Simulation summary

magnesium hafnium boride MgHf$_2$B$_6$ (P6/mmm, No. 191), at the lattice parameters of MgTi$_2$B$_6$
functional: SCAN
calculated band gap: 0.00 eV

GdOH (R-3m, No. 166)
functional: DD-r²SCANH
remark: doubtful: the k-points may have missed a band edge, or a crossing of bands
calculated band gap: 4.35 eV